* TaNi6Ga (P4/mmm): DFT (r2SCAN) D(E) averaged from about 0.4 eV below to about 0.4 eV above EF 0.426 states/eV per atom